Computed values

[DFT-r2SCAN] P-for-Al substitution at the Al3Sc(111)‖w-AlN(000-1) (N-terminated) coincidence interface, most open Al site, solute density 1/1.16 nm⁻², coincidence cell 4:13, twist 13.9°, ε(AlN) = 3.2%, 3.2% (remark: not checked against measurements; an idealized interface, with no sites tried inside the AlN; the solute relaxes over 1 Å off that site): segregation energy relative to a substitutional site in bulk Al3Sc (negative = favorable segregation) = -0.88 eV